Calculated properties

Formula  System  Functional  r(Ge–H) (newly formed bond, product) [Å]
Ge(111) with a monolayer of Br (one on each outermost Ge atom)  etch step (*Ge)3GeBr + H(g) → (*Ge)2GeHBr + *Ge• (H• breaking the Ge-Ge back bond), 1.25 nm² surface cell  r2SCAN+rVV10  1.54